Calculated properties

r2SCAN + spin-orbit coupling gives baylissite (K2Mg(CO3)2·4H2O) a valence spin splitting of 0.00 meV, a valence spin splitting coefficient α of 0.00 eV Å, a conduction spin splitting of 0.00 meV and a conduction spin splitting coefficient α of 0.00 eV Å.